| compound | system | method | sum of net atomic Bader charges over the adsorbate [e] | adsorption-induced work function change [eV] | highest harmonic wavenumber of the adsorbate [cm-1] |
|---|---|---|---|---|---|
| OH on Ir(111) with 2.9 preadsorbed CH2CHCH2 per nm² | 1.03 nm² cell | rev-vdW-DF2 | -0.47 | 0.14 | 3654 |